First-principles data

r2SCAN ΔSCF on r2SCAN+rVV10 geometries run on clean Si(100)-p(2×2) with buckled dimers, Cl atom (bonded to Mo) of intact adsorbed MoO2Cl2, adsorption density 0.85 nm⁻² (remark: not checked against measurements; at best metastable, as a reacted form is lower) finished: Cl 2p3/2 CLS in the initial-state approximation, relative to Cl bonded to Mo in isolated MoO2Cl2 molecules = -0.38 eV
r2SCAN ΔSCF on r2SCAN+rVV10 geometries run on bare β-Si3N4(10-10), Cl atom (bonded to H, and to Si of the surface) of intact adsorbed HCl, coverage 0.76 per nm² (remark: not checked against measurements; at best metastable, as a reacted form is lower) finished: Cl 2p3/2 CLS in the initial-state approximation, relative to Cl bonded to H in isolated HCl molecules = 2.89 eV
r2SCAN ΔSCF on r2SCAN+rVV10 geometries run on fluorinated monoclinic HfO2(-111) surface (18.3 F/nm²), Cl atom (in a molecule with no bond to the surface; bonded to 2 F) of intact adsorbed ClF3, adsorption density 0.76 nm⁻² (remark: not checked against measurements; the surface is metastable, as it has a lower form; partly dissociated, with a bond stretched by over 18%; a bond of the surface opens; functionals disagree widely) finished: initial-state term of ΔEB(Cl 2p3/2) relative to Cl attached to 3 F in ClF3 gas = 1.83 eV
r2SCAN ΔSCF on r2SCAN+rVV10 geometries run on bare GaN(10-10), Cl atom (bonded to N of the surface) of reacted Cl2 (split into Cl (on N) and Cl (on Ga)), coverage 1.01 per nm² (remark: not checked against measurements; other products may be lower) finished: initial-state (IS) contribution to the Cl 2p3/2 core-electron binding energy (CEBE) shift from Cl bound to another Cl atom in gaseous Cl2 = -0.23 eV